Simulation summary

- alpha-cristobalite SiO2 (101) surface carrying 4.9 × 10¹⁴ single silanols/cm², band of the umbrella of CH3 bonded to N (mixed with the antisymmetric deformation of CH3 bonded to Si; 2 modes per cell) at the reacting site after the step O-H* + SiMe2(NMe2)2 → O-SiMe2(NMe2)* + HNMe2, slab model with a cell area of 1.6 nm²: rev-vdW-DF2 (remark: such values missed their lab check in r2SCAN+rVV10; the product may have lower forms) harmonic wavenumber (intensity-weighted mean) 1415 cm-1
- thermal ALD of Ru on Ru(0001) from Ru(C6H6)(tmm), then HI, then H2, doses: 10 Pa for 2 s then 100 Pa for 10 s then 100 Pa for 10 s, with 5 s purges, tmm: trimethylenemethane: a mean-field microkinetic model on r2SCAN+rVV10//rev-vdW-DF2 (worse than guessing on published processes) (remark: this model missed its lab check; the model has no sink for the precursor's carbon, so any that stays limits growth; no growth of Ru, with solid C favoured; that may be false, as this functional puts deposition too far uphill) net Ru growth per cycle (200 °C) 0.13 atoms/nm²